tungsten-doped rutile GeO2 (P42/mnm), 6.25% Ge-site substitution, 2.2×10²¹ cm⁻³, periodic charge-neutral dopants, lattice of the undoped crystal from r2SCAN, site point group mmm, no spin-orbit coupling
functional: TASK on r2SCAN geometries
remark: not checked against measurements; another form is close in energy, and other methods may prefer it
band velocity relative to the undoped band's (corrected for the array's band folding, conduction band, at the level that one electron per dopant would reach): 0.85
spectral weight kept by the unfolded band (conduction band, at the level that one electron per dopant would reach): 73 %
share of the band on W (conduction band, at the level that one electron per dopant would reach): 11 %
share of the band on the replaced atom before doping (conduction band, at the level that one electron per dopant would reach): 3.5 %